Relaxed structures from a DFT study of interstitial O near the interface of Al2O3 on Al0.25Ga0.75N(0001)

They can include metastable forms and reference structures, such as a clean host or a free molecule. Learned potentials proposed many of the starting structures, and made any amorphous part.

A periodic cell (Al71Ga56H4N75O80, charge +1, net moment 1 μB), relaxed in r2SCAN:
286
Lattice="11.4785 0 0 -0.4415 11.47 0 -0.3357 -0.4538 23.5157" pbc="T T T"
N 3.495 0.886 0.029
N 5.58 3.178 0.04
N 8.723 2.401 0.143
N 2.526 3.997 0.132
N 10.944 4.8 0.104
N 7.842 5.496 0.064
N 0.804 10.092 0.06
N 0.361 1.688 0.211
N 4.713 6.284 0.201
N 6.926 8.589 0.182
N 3.953 9.322 0.248
N 6.547 0.157 0.305
N 1.734 7.082 0.272
N 10.041 7.845 0.323
N 9.123 10.92 0.324
Al 5.193 1.454 0.705
Ga 2.187 2.179 0.728
Ga 10.47 3.016 0.735
Ga 7.349 3.721 0.673
Ga 2.571 10.61 0.742
Ga 4.323 4.461 0.759
Ga 1.211 5.26 0.791
Ga 9.567 6.004 0.798
Ga 6.539 6.761 0.772
Al 3.488 7.567 0.834
Ga 0.354 8.354 0.841
Al 5.671 9.829 0.848
Ga 10.961 11.339 0.798
Al 8.295 0.719 0.865
Ga 8.669 9.093 0.892
N 8.262 0.682 2.746
N 5.204 1.381 2.655
N 2.159 2.164 2.747
N 10.504 2.984 2.696
N 7.391 3.729 2.681
N 4.306 4.481 2.73
N 6.517 6.795 2.733
N 3.398 7.545 2.725
N 5.669 9.881 2.739
N 2.567 10.65 2.712
N 1.224 5.316 2.752
N 9.604 6.022 2.759
N 0.392 8.318 2.787
N 8.727 9.095 2.813
N 10.96 11.379 2.751
Al 6.536 0.163 3.316
Al 3.481 0.912 3.258
Ga 0.34 1.71 3.333
Ga 8.722 2.478 3.337
Ga 5.636 3.188 3.299
Ga 2.533 4 3.324
Ga 7.827 5.503 3.346
Ga 4.752 6.273 3.346
Ga 3.885 9.339 3.335
Ga 10.935 4.759 3.371
Al 1.678 7.058 3.361
Ga 10.069 7.812 3.371
Ga 6.96 8.57 3.398
Ga 0.82 10.122 3.385
Ga 9.177 10.889 3.385
N 6.627 0.117 5.218
N 3.701 0.664 5.18
N 0.17 1.768 5.305
N 8.723 2.484 5.303
N 5.622 3.196 5.269
N 2.487 4.097 5.294
N 10.899 4.728 5.344
N 7.803 5.544 5.306
N 4.8 6.27 5.311
N 1.655 7.086 5.265
N 10.04 7.847 5.328
N 3.887 9.295 5.29
N 0.857 10.154 5.339
N 9.22 10.831 5.346
N 7.01 8.54 5.354
Ga 8.349 0.662 5.927
Ga 5.409 1.402 5.915
Ga 7.388 3.753 5.915
Ga 4.3 4.481 5.899
Ga 9.582 6.05 5.922
Al 6.526 6.795 5.909
Ga 3.444 7.525 5.921
Ga 0.335 8.358 5.936
Al 8.745 9.086 5.929
Ga 5.66 9.832 5.913
Ga -0.059 -0.065 5.972
Ga 1.748 2.521 5.987
Al 10.392 3.007 5.952
Ga 1.161 5.364 5.958
Al 2.599 10.47 5.961
N 2.978 1.199 6.226
N 5.247 1.427 7.841
N 4.231 4.456 7.838
N 6.524 6.797 7.799
N 8.762 9.106 7.827
N 2.589 10.474 7.848
N -0.019 -0.01 7.93
N 8.312 0.702 7.888
N 10.448 2.935 7.864
N 7.416 3.708 7.87
N 1.215 5.273 7.932
N 9.597 6.028 7.866
N 3.438 7.579 7.875
N 0.334 8.331 7.886
N 5.6 9.857 7.862
O 1.824 2.453 8.054
Ga 3.458 0.835 8.311
Ga 4.76 6.272 8.43
Ga 6.976 8.605 8.449
Ga 6.547 0.155 8.526
Al 8.714 2.456 8.479
Ga 5.62 3.232 8.454
Al 2.532 4.071 8.543
Ga 10.876 4.747 8.527
Ga 7.83 5.526 8.482
Ga 1.668 7.087 8.528
Ga 10.053 7.8 8.521
Al 3.895 9.312 8.501
Ga 9.214 10.884 8.512
Al 0.224 1.723 8.614
Ga 0.809 10.091 8.56
N 3.34 0.91 10.342
N 4.763 6.274 10.345
N 8.762 2.468 10.359
N 5.591 3.275 10.377
N 2.639 4.004 10.415
N 7.805 5.536 10.427
N 6.941 8.694 10.38
N 3.868 9.404 10.382
N 6.458 0.199 10.473
N 0.274 1.694 10.52
N 10.862 4.705 10.493
N 1.687 7.043 10.495
N 10.061 7.763 10.464
N 0.843 10.052 10.51
N 9.214 10.886 10.453
Ga 7.392 3.717 10.932
Ga 1.213 5.221 10.922
Ga 5.096 1.51 10.989
Ga 2.077 2.23 11.047
Al 4.379 4.564 11.012
Ga 6.499 6.864 10.976
Ga 3.492 7.596 10.997
Ga 8.746 9.108 11.016
Al 5.601 9.901 11.011
Ga 8.275 0.684 11.085
Al 10.433 2.945 11.078
Al 2.556 10.618 11.07
Ga -0.069 -0.184 11.209
Ga 9.528 6.019 11.195
Ga 0.334 8.267 11.171
H 8.317 0.667 12.616
O 1.163 4.993 12.739
O 6.595 7.348 12.737
O 5.343 9.911 12.745
O 4.712 2.016 12.814
O 7.328 3.356 12.755
O 4.744 4.764 12.763
O 3.873 7.479 12.791
O 9.066 8.959 12.834
O 10.394 2.983 12.891
O 2.601 10.824 12.862
O 1.863 2.416 12.971
O 8.997 6.107 13.019
O -0.248 10.721 12.998
O 0.233 7.873 13.06
Al 5.682 3.369 13.629
Al 8.153 7.647 13.573
Al 0.509 3.563 13.681
Al 5.32 8.3 13.714
Al 8.745 2.852 13.772
Al 3.993 6.036 13.817
Al 0.838 6.375 13.808
Al 4.159 10.751 13.83
Al 3.309 2.152 13.974
Al 10.571 9.184 13.971
Al 1.139 11.158 14.187
O 8.691 1.275 14.629
O -0.366 5.346 14.606
O 2.411 6.168 14.666
O 5.546 0.415 14.813
O 4.146 3.513 14.836
Al 9.334 5.703 14.811
O 6.965 8.565 14.767
O 5.102 6.781 14.931
O 4.229 9.318 14.866
O 3.101 0.669 14.979
O 9.607 7.603 14.993
O 0.441 0.806 15.061
O 6.696 2.91 15.083
O 9.028 3.953 15.07
O 0.754 9.65 15.121
O 9.476 10.194 15.13
Al 10.169 0.447 15.267
Al 7.048 1.084 15.446
O 0.873 3.353 15.408
O 7.525 5.854 15.529
Al 8.002 9.549 15.86
Al 6.513 7.237 16.024
Al 7.496 4.139 16.188
Al -0.111 4.744 16.34
Al 4.516 0.756 16.357
Al 2.359 6.356 16.435
O 7.263 11.015 16.422
Al 0.556 1.931 16.56
Al 4.344 3.859 16.581
Al 4.031 9.036 16.558
O 2.518 8.105 16.743
O 10.313 1.283 16.789
O 9.748 5.694 16.824
Al 0.995 9.12 16.778
O 0.738 6.153 16.879
Al 9.653 7.477 16.918
O 6.148 1.348 17.043
O 7.99 8.17 16.99
O 3.806 2.264 17.123
O 5.924 4.421 17.222
O 5.311 7.956 17.228
O 3.266 5.11 17.292
O 10.811 8.785 17.302
O 3.954 10.667 17.302
O -0.205 3.414 17.555
O 8.485 3.706 17.673
Al 7.156 0.3 17.945
O 1.515 1.327 18
Al 9.607 2.388 17.957
O 1.574 9.813 18.367
Al 9.076 5.251 18.561
O 8.483 1.114 18.661
Al 3.254 2.231 18.802
O 9.728 7.121 18.869
Al 5.066 7.583 18.948
Al 5.884 4.545 19.044
Al 10.277 9.211 18.978
Al 1.52 -0.082 19.107
O 5.898 10.711 19.098
O 2.102 3.591 19.214
Al 2.923 5.218 19.246
O 8.68 10.024 19.209
Al 4.083 10.574 19.219
O -0.632 10.924 19.187
Al 0.277 3.362 19.339
O 4.645 5.919 19.307
O 3.745 8.734 19.276
O 1.688 6.562 19.358
O 3.397 0.53 19.479
O 10.556 2.063 19.485
O 4.781 3.189 19.522
O 10.639 4.841 19.508
Al 1.947 8.367 19.525
Al 9.846 0.392 19.564
O 7.52 5.129 19.57
Al -0.178 6.577 19.693
Al 7.106 9.604 19.721
O 6.498 8.009 19.806
O 0.123 8.432 19.952
O 1.58 -0.342 21.027
O 6.703 1.982 21.217
O 0.541 3.518 21.225
O 3.035 5.036 21.18
O 3.983 10.533 21.2
O 9.291 0.525 21.292
O 2.046 8.585 21.348
O 3.401 2.203 21.44
Al 5.218 2.849 21.399
O 5.788 4.669 21.419
Al 3.181 0.378 21.546
O 8.923 3.764 21.465
Al 7.583 5.044 21.501
O 10.824 6.291 21.46
O 7.231 9.673 21.495
O 8.019 6.837 21.602
O 4.823 7.551 21.597
O 10.02 9.194 21.617
Al 0.471 9.515 21.62
Al 10.584 4.466 21.693
Al 6.625 7.986 21.747
Al 8.326 2.034 21.756
Al 2.232 3.551 21.756
Al 4.465 5.806 21.845
Al 3.672 8.917 21.894
Al 9.628 7.457 22.009
Al 8.746 10.391 22.018
H 0.031 1.215 22.704
H 6.245 -0.322 22.795
H 1.362 6.653 22.767

A periodic cell (Al71Ga56H4N75O80, charge +1, net moment 1 μB), relaxed in r2SCAN:
286
Lattice="11.4785 0 0 -0.4415 11.47 0 -0.3357 -0.4538 23.5157" pbc="T T T"
N 3.497 0.884 0.016
N 5.587 3.177 0.036
N 8.728 2.398 0.148
N 2.534 3.998 0.122
N 10.95 4.793 0.109
N 7.848 5.493 0.065
N 0.803 10.088 0.058
N 0.361 1.681 0.198
N 4.717 6.289 0.197
N 6.927 8.59 0.182
N 3.954 9.324 0.246
N 6.546 0.159 0.305
N 1.738 7.08 0.272
N 10.044 7.841 0.327
N 9.121 10.919 0.328
Al 5.189 1.454 0.706
Ga 2.188 2.176 0.71
Ga 10.478 3.006 0.74
Ga 7.356 3.719 0.679
Ga 4.332 4.464 0.747
Ga 2.569 10.613 0.739
Ga 1.219 5.255 0.788
Ga 9.574 5.998 0.804
Ga 6.546 6.762 0.771
Al 3.491 7.57 0.833
Ga 0.357 8.35 0.844
Al 5.671 9.833 0.847
Ga 10.961 11.336 0.798
Al 8.291 0.717 0.871
Ga 8.671 9.09 0.895
N 5.192 1.39 2.652
N 2.162 2.164 2.704
N 10.519 2.968 2.704
N 7.405 3.725 2.684
N 4.328 4.492 2.714
N 6.531 6.797 2.73
N 3.401 7.553 2.724
N 5.666 9.889 2.737
N 2.555 10.653 2.704
N 10.954 11.371 2.749
N 8.251 0.68 2.753
N 1.237 5.305 2.751
N 9.618 6.01 2.763
N 0.397 8.306 2.79
N 8.731 9.089 2.815
Al 6.516 0.176 3.322
Al 3.472 0.91 3.279
Ga 0.361 1.695 3.333
Ga 8.736 2.472 3.344
Ga 5.646 3.192 3.302
Ga 2.559 3.991 3.293
Ga 4.761 6.287 3.338
Ga 3.877 9.355 3.33
Ga 10.951 4.743 3.377
Ga 7.837 5.501 3.35
Al 1.686 7.047 3.365
Ga 10.074 7.803 3.375
Ga 6.957 8.577 3.393
Ga 0.813 10.112 3.385
Ga 9.169 10.888 3.385
N 6.541 0.167 5.227
N 3.458 0.858 5.195
N 0.334 1.727 5.333
N 8.786 2.47 5.307
N 5.648 3.214 5.268
N 2.563 3.997 5.267
N 10.932 4.696 5.346
N 7.818 5.543 5.309
N 4.808 6.321 5.297
N 1.67 7.037 5.266
N 10.042 7.833 5.331
N 6.998 8.562 5.347
N 3.851 9.376 5.287
N 0.831 10.13 5.342
N 9.186 10.838 5.346
Ga 2.164 2.168 5.718
Ga 8.296 0.675 5.916
Ga 5.213 1.424 5.869
Ga 7.419 3.736 5.906
Ga 4.342 4.524 5.885
Ga 1.222 5.261 5.94
Ga 9.611 6.023 5.92
Al 6.541 6.809 5.901
Ga 3.437 7.574 5.904
Ga 0.351 8.325 5.932
Al 8.741 9.079 5.919
Ga 5.642 9.86 5.901
Al 2.564 10.612 5.897
Ga -0.082 -0.086 5.962
Al 10.495 2.955 5.957
N 2.567 2.305 7.684
N 5.227 1.443 7.829
N 4.315 4.571 7.826
N 6.553 6.823 7.791
N 8.75 9.078 7.818
N 2.567 10.583 7.809
N -0.083 -0.071 7.931
N 8.289 0.697 7.886
N 10.382 2.908 7.869
N 7.405 3.718 7.863
N 1.255 5.247 7.913
N 9.623 6.006 7.865
N 3.435 7.623 7.861
N 0.345 8.326 7.885
N 5.584 9.871 7.856
O 1.421 2.538 8.43
Ga 5.611 3.263 8.438
Ga 4.789 6.339 8.422
Ga 6.964 8.613 8.443
Ga 6.532 0.166 8.509
Ga 3.557 0.796 8.517
Al 8.658 2.463 8.475
Al 2.633 4.082 8.498
Ga 10.905 4.712 8.515
Ga 7.842 5.531 8.471
Ga 1.678 7.068 8.504
Ga 10.061 7.783 8.511
Al 3.863 9.353 8.469
Ga 9.158 10.832 8.507
Ga 0.8 10.091 8.556
Al -0.046 1.595 8.715
N 4.766 6.292 10.341
N 3.338 0.899 10.445
N 8.745 2.462 10.361
N 5.587 3.277 10.373
N 2.667 3.995 10.4
N 7.806 5.538 10.421
N 6.925 8.701 10.376
N 3.84 9.421 10.363
N 6.436 0.206 10.464
N 10.87 4.684 10.487
N 1.686 7.032 10.478
N 10.054 7.755 10.458
N 0.829 10.046 10.515
N 9.187 10.871 10.453
N 0.203 1.643 10.601
Ga 7.383 3.725 10.933
Ga 1.23 5.203 10.9
Ga 5.106 1.528 11.037
Al 4.385 4.576 11.007
Ga 6.498 6.869 10.973
Ga 3.486 7.601 10.985
Ga 8.73 9.092 11.018
Al 5.58 9.907 11
Ga 8.254 0.676 11.084
Ga 2.037 2.24 11.052
Al 10.402 2.948 11.112
Al 2.533 10.597 11.116
Ga 9.533 6.009 11.188
Ga 0.33 8.249 11.159
Ga -0.542 11.248 11.248
H 8.286 0.658 12.616
O 1.162 4.995 12.725
O 6.594 7.349 12.734
O 5.325 9.913 12.736
O 4.714 2.025 12.843
O 7.32 3.364 12.757
O 4.745 4.772 12.761
O 3.867 7.486 12.784
O 9.062 8.95 12.834
O 10.372 3.001 12.914
O 2.581 10.794 12.901
O 1.852 2.43 12.976
O 8.999 6.1 13.018
O -0.258 10.699 13.021
O 0.231 7.867 13.053
Al 5.678 3.384 13.642
Al 8.15 7.638 13.574
Al 0.496 3.581 13.689
Al 5.319 8.301 13.71
Al 8.725 2.857 13.791
Al 3.99 6.042 13.81
Al 0.84 6.372 13.797
Al 4.155 10.746 13.843
Al 3.295 2.168 13.987
Al 10.565 9.167 13.981
Al 1.135 11.146 14.206
O 8.685 1.27 14.628
O -0.36 5.334 14.599
O 2.409 6.168 14.661
O 5.544 0.41 14.819
O 4.145 3.528 14.844
Al 9.338 5.7 14.812
O 6.965 8.564 14.765
O 5.101 6.781 14.925
O 4.236 9.313 14.872
O 3.096 0.681 14.989
O 9.616 7.599 14.992
O 0.438 0.799 15.067
O 6.703 2.912 15.084
O 9.028 3.953 15.085
O 0.751 9.637 15.133
O 9.471 10.188 15.136
Al 10.165 0.442 15.27
Al 7.045 1.08 15.45
O 0.876 3.351 15.412
O 7.525 5.856 15.524
Al 7.996 9.548 15.863
Al 6.511 7.235 16.022
Al 7.497 4.143 16.197
Al -0.109 4.743 16.343
Al 4.512 0.759 16.362
Al 2.359 6.357 16.431
O 7.259 11.014 16.427
Al 0.554 1.929 16.563
Al 4.343 3.865 16.589
Al 4.032 9.035 16.565
O 2.521 8.103 16.746
O 10.307 1.287 16.788
O 9.75 5.694 16.823
Al 0.994 9.111 16.787
O 0.737 6.157 16.871
Al 9.654 7.476 16.921
O 6.147 1.351 17.046
O 7.99 8.165 16.987
O 3.807 2.27 17.129
O 5.926 4.426 17.226
O 5.313 7.952 17.228
O 3.264 5.116 17.295
O 10.809 8.783 17.309
O 3.953 10.668 17.303
O -0.205 3.414 17.557
O 8.485 3.708 17.681
Al 7.154 0.303 17.949
O 1.512 1.326 18.001
Al 9.606 2.39 17.961
O 1.573 9.81 18.371
Al 9.078 5.252 18.567
O 8.482 1.116 18.664
Al 3.261 2.233 18.81
O 9.726 7.117 18.872
Al 5.069 7.583 18.95
Al 10.275 9.211 18.984
Al 1.52 -0.083 19.108
Al 5.888 4.547 19.051
O 5.897 10.711 19.099
O 2.105 3.592 19.217
Al 2.922 5.222 19.246
O 8.678 10.024 19.207
Al 4.083 10.573 19.221
O -0.633 10.924 19.189
Al 0.278 3.36 19.341
O 4.647 5.919 19.309
O 3.745 8.732 19.271
O 1.685 6.563 19.357
O 3.398 0.53 19.478
O 10.556 2.062 19.487
O 4.789 3.188 19.523
O 10.642 4.841 19.508
Al 1.948 8.366 19.528
Al 9.845 0.392 19.566
O 7.523 5.13 19.575
Al -0.179 6.576 19.698
Al 7.105 9.606 19.723
O 6.502 8.009 19.804
O 0.121 8.431 19.956
O 1.581 -0.344 21.025
O 6.708 1.981 21.22
O 0.543 3.518 21.224
O 3.037 5.04 21.176
O 3.985 10.531 21.194
O 9.293 0.524 21.294
O 2.048 8.584 21.349
O 3.406 2.204 21.433
Al 5.223 2.848 21.401
O 5.79 4.67 21.419
Al 3.183 0.376 21.543
O 8.927 3.762 21.468
Al 7.586 5.044 21.507
O 10.823 6.288 21.464
O 7.23 9.675 21.496
O 8.019 6.838 21.605
O 4.825 7.554 21.593
O 10.017 9.192 21.617
Al 0.471 9.514 21.622
Al 2.236 3.553 21.749
Al 10.587 4.463 21.7
Al 6.627 7.988 21.749
Al 8.33 2.033 21.762
Al 4.468 5.81 21.841
Al 3.673 8.918 21.895
Al 9.628 7.455 22.013
Al 8.744 10.39 22.023
H 0.019 1.205 22.691
H 6.244 -0.317 22.794
H 1.365 6.65 22.767

A periodic cell (Al71Ga56H4N75O80, charge +1, net moment 1 μB), relaxed in r2SCAN:
286
Lattice="11.4785 0 0 -0.4415 11.47 0 -0.3357 -0.4538 23.5157" pbc="T T T"
N 3.495 0.879 0.011
N 5.582 3.174 0.025
N 0.799 10.082 0.049
N 8.722 2.395 0.142
N 2.53 3.996 0.12
N 10.945 4.794 0.103
N 7.843 5.49 0.065
N 0.357 1.679 0.192
N 4.715 6.285 0.194
N 6.925 8.585 0.181
N 3.954 9.318 0.242
N 6.545 0.154 0.298
N 1.736 7.078 0.268
N 10.04 7.84 0.326
N 9.116 10.915 0.322
Al 5.189 1.451 0.696
Ga 2.185 2.172 0.705
Ga 10.471 3.008 0.729
Ga 7.351 3.715 0.676
Ga 4.329 4.46 0.747
Ga 2.566 10.605 0.729
Ga 1.214 5.255 0.784
Ga 9.569 5.997 0.802
Ga 6.541 6.758 0.772
Al 3.489 7.564 0.831
Ga 0.354 8.347 0.842
Al 5.67 9.829 0.844
Ga 10.957 11.33 0.786
Al 8.289 0.714 0.868
Ga 8.668 9.088 0.893
N 5.197 1.384 2.638
N 2.16 2.157 2.701
N 10.509 2.972 2.69
N 7.397 3.721 2.683
N 4.323 4.483 2.711
N 1.23 5.306 2.743
N 6.523 6.791 2.733
N 3.399 7.543 2.723
N 5.666 9.883 2.735
N 2.554 10.638 2.687
N 10.951 11.362 2.735
N 8.251 0.677 2.751
N 9.61 6.009 2.761
N 0.393 8.303 2.788
N 8.727 9.086 2.814
Al 6.517 0.17 3.319
Al 3.479 0.891 3.256
Ga 0.344 1.691 3.304
Ga 8.731 2.471 3.341
Ga 5.639 3.182 3.3
Ga 2.55 3.993 3.289
Ga 7.831 5.495 3.348
Ga 4.756 6.274 3.34
Ga 3.877 9.345 3.324
Ga 10.946 4.744 3.37
Al 1.681 7.043 3.362
Ga 10.07 7.801 3.372
Ga 6.955 8.57 3.394
Ga 0.812 10.11 3.378
Ga 9.169 10.884 3.382
N 6.547 0.157 5.225
N 3.476 0.824 5.155
N 0.308 1.726 5.287
N 8.783 2.472 5.309
N 5.638 3.2 5.272
N 2.54 3.987 5.262
N 10.925 4.703 5.342
N 7.811 5.535 5.309
N 4.797 6.293 5.308
N 1.663 7.034 5.268
N 10.039 7.834 5.329
N 3.858 9.354 5.281
N 0.834 10.131 5.336
N 9.191 10.836 5.346
N 6.999 8.549 5.351
Ga 2.154 2.144 5.62
Ga 8.3 0.673 5.913
Ga 5.207 1.404 5.868
Al 10.496 2.962 5.945
Ga 7.409 3.728 5.907
Ga 4.314 4.491 5.876
Ga 1.211 5.26 5.94
Ga 9.601 6.026 5.915
Al 6.532 6.795 5.899
Ga 3.433 7.56 5.903
Ga 0.346 8.331 5.926
Al 8.741 9.081 5.919
Ga 5.645 9.851 5.899
Al 2.575 10.595 5.889
Ga -0.075 -0.075 5.953
N 2.439 1.847 7.522
N 5.241 1.412 7.833
N 4.228 4.472 7.833
N 6.528 6.801 7.792
N 8.756 9.099 7.82
N 2.597 10.514 7.803
N -0.037 -0.005 7.931
N 8.311 0.703 7.882
N 10.415 2.936 7.868
N 7.395 3.709 7.868
N 1.208 5.312 7.929
N 9.599 6.026 7.864
N 3.435 7.59 7.863
N 0.329 8.357 7.881
N 5.597 9.858 7.856
O 1.629 2.631 8.311
Ga 5.604 3.222 8.448
Ga 4.769 6.293 8.418
Ga 6.971 8.606 8.44
Ga 6.559 0.157 8.505
Al 8.683 2.465 8.47
Ga 10.874 4.747 8.522
Ga 7.828 5.524 8.472
Ga 1.657 7.119 8.515
Ga 10.053 7.8 8.512
Al 3.886 9.317 8.47
Ga 0.814 10.115 8.548
Ga 9.195 10.867 8.502
Ga 3.606 0.711 8.552
Al 2.553 4.221 8.595
Al 0.066 1.691 8.688
N 4.763 6.283 10.338
N 8.754 2.471 10.357
N 5.583 3.276 10.382
N 7.802 5.54 10.423
N 6.934 8.7 10.374
N 3.852 9.417 10.366
N 9.208 10.883 10.447
N 6.452 0.206 10.466
N 3.356 0.899 10.464
N 2.647 4.038 10.452
N 10.86 4.704 10.495
N 1.682 7.056 10.489
N 10.057 7.766 10.46
N 0.841 10.064 10.511
N 0.242 1.685 10.572
Ga 7.386 3.724 10.933
Ga 1.2 5.244 10.94
Al 4.39 4.58 11.027
Ga 6.499 6.872 10.971
Ga 3.489 7.602 10.99
Ga 8.738 9.107 11.014
Al 5.592 9.907 11.001
Ga 8.271 0.683 11.08
Ga 5.124 1.523 11.052
Ga 2.059 2.252 11.064
Al 10.412 2.957 11.106
Al 2.544 10.596 11.127
Ga -0.083 -0.193 11.231
Ga 9.523 6.024 11.193
Ga 0.326 8.274 11.168
H 8.312 0.665 12.612
O 6.595 7.352 12.732
O 5.329 9.912 12.737
O 7.321 3.364 12.759
O 4.754 4.779 12.773
O 1.153 5.009 12.75
O 3.869 7.482 12.786
O 9.063 8.96 12.832
O 4.715 2.035 12.851
O 10.378 3 12.91
O 2.587 10.792 12.911
O 1.858 2.439 12.983
O 8.995 6.108 13.021
O -0.252 10.716 13.01
O 0.228 7.878 13.061
Al 5.681 3.39 13.65
Al 8.152 7.649 13.574
Al 0.495 3.583 13.697
Al 5.321 8.298 13.713
Al 8.729 2.858 13.788
Al 3.986 6.043 13.822
Al 0.83 6.387 13.822
Al 4.161 10.741 13.846
Al 3.298 2.176 13.998
Al 10.565 9.183 13.979
Al 1.134 11.158 14.208
O 8.68 1.275 14.629
O -0.371 5.343 14.611
O 2.406 6.179 14.672
O 5.537 0.413 14.821
Al 9.329 5.705 14.818
O 6.965 8.567 14.765
O 4.142 3.541 14.85
O 5.104 6.784 14.928
O 4.238 9.31 14.875
O 3.087 0.692 14.998
O 9.608 7.604 14.994
O 0.432 0.809 15.064
O 6.697 2.915 15.091
O 9.024 3.956 15.084
O 0.746 9.649 15.133
O 9.469 10.196 15.133
Al 10.16 0.45 15.271
O 0.874 3.358 15.417
Al 7.04 1.084 15.452
O 7.52 5.856 15.529
Al 7.996 9.551 15.863
Al 6.51 7.239 16.026
Al 7.493 4.145 16.202
Al -0.117 4.748 16.35
Al 4.506 0.762 16.366
Al 2.353 6.362 16.442
O 7.256 11.017 16.425
Al 0.551 1.933 16.566
Al 4.341 3.87 16.597
Al 4.029 9.036 16.568
O 2.515 8.109 16.747
O 10.304 1.29 16.789
O 9.743 5.698 16.828
Al 0.989 9.119 16.788
O 0.729 6.164 16.875
Al 9.65 7.479 16.924
O 6.142 1.351 17.048
O 7.986 8.169 16.989
O 3.803 2.273 17.133
O 5.923 4.429 17.233
O 5.31 7.952 17.23
O 3.26 5.119 17.3
O 10.804 8.788 17.309
O 3.949 10.669 17.303
O -0.21 3.416 17.56
O 8.482 3.71 17.683
Al 7.151 0.303 17.95
O 1.506 1.327 18.001
Al 9.603 2.391 17.964
O 1.571 9.814 18.37
Al 9.074 5.254 18.569
O 8.479 1.116 18.663
Al 3.263 2.237 18.817
O 9.724 7.123 18.874
Al 5.066 7.582 18.951
Al 10.27 9.211 18.986
Al 1.515 -0.081 19.108
Al 5.885 4.548 19.059
O 5.894 10.709 19.096
O 2.101 3.593 19.217
O 8.674 10.026 19.206
Al 4.08 10.573 19.22
O -0.637 10.924 19.189
Al 0.275 3.36 19.342
Al 2.92 5.222 19.25
O 4.643 5.919 19.312
O 3.743 8.732 19.268
O 1.684 6.564 19.356
O 3.395 0.53 19.476
O 10.553 2.063 19.488
O 4.783 3.189 19.526
O 10.639 4.843 19.509
Al 1.946 8.367 19.525
Al 9.841 0.392 19.565
O 7.521 5.132 19.576
Al -0.18 6.578 19.698
Al 7.102 9.604 19.721
O 6.502 8.006 19.802
O 0.121 8.432 19.954
O 1.578 -0.345 21.023
O 6.705 1.979 21.209
O 0.54 3.518 21.223
O 3.033 5.04 21.177
O 3.982 10.529 21.191
O 9.289 0.522 21.292
O 2.048 8.583 21.345
O 3.399 2.202 21.429
Al 5.221 2.845 21.407
O 5.789 4.669 21.415
Al 3.179 0.375 21.541
O 8.923 3.762 21.466
Al 7.584 5.042 21.508
O 10.822 6.29 21.462
O 7.224 9.673 21.494
O 8.018 6.835 21.605
O 4.824 7.552 21.589
O 10.011 9.19 21.611
Al 0.469 9.511 21.616
Al 2.232 3.552 21.748
Al 10.583 4.464 21.696
Al 6.625 7.985 21.747
Al 8.325 2.031 21.757
Al 4.466 5.808 21.839
Al 3.672 8.915 21.892
Al 9.625 7.455 22.012
Al 8.739 10.388 22.018
H 0.017 1.204 22.685
H 6.246 -0.326 22.788
H 1.363 6.651 22.763
